DFT results

Q: What does r2SCAN+rVV10 give for Pb2SnTi3O9 [P-3m1]?
A: The orientationally averaged effective hole mass (harmonic average) is 0.441 m0.

Q: What does PBE+D3(BJ) give for ordered In0.25Ga0.75Te0.5Se0.5 [P3m1] (remark: doubtful: the gap is so narrow that the bands may be inverted)?
A: The orientationally averaged effective hole mass (harmonic average) is 0.115 m0.